Calculated properties

compound, system, functional, remark, core-level Al 2p3/2 binding-energy shift (relative to the substrate's own line) [eV]
hydroxylated (0001) surface of α-Al₂O₃ with OH coverages of 5.1 nm⁻² (terminal) and 5.1 nm⁻² (bridging), "surface Al atom (bonded to 5 O; 1.6 Å below the adsorbate-free surface's top heavy atom) beside reacted BCl3 (split into BCl2 (on O) and Cl (on Al)), 0.73 nm⁻² coverage", PBEsol ΔSCF on r²SCAN+rVV10 geometries, "its lab check passed, but had no case like this; other products may be lower", 0.58